DFT results

r²SCAN+rVV10 predicts that initially bare Si(100), with buckled dimers (p(2×2)), after adsorbing 1.7 S per nm² (1.18 nm² cell) (remark: from a provisional projection) has an initial-state average ICOHP of the back bonds to Si left unbroken, for surface Si that gains 1 added S neighbors of -5.59 eV and a final-state average ICOHP of the unbroken back bonds to Si of surface Si atoms having 1 added S neighbours of -5.19 eV.